Calculations on CuScO3 (R3c) with r²SCAN+U yield a magnetic moment of 0.00 Bohr magnetons per atom. With r²SCAN+rVV10, we obtain for PbIn₄Te₃ (I4/mcm) a magnetic moment of 0.00 Bohr magnetons per atom. Calculations on NiZr(BO₃)₂ (R-3) with r2SCAN yield a magnetic moment of 0.00 Bohr magnetons per atom. With r2SCAN, we obtain for Na₄Zn₃(AsO₄)₃Cl (P-43n) a magnetic moment of 0.00 Bohr magnetons per atom.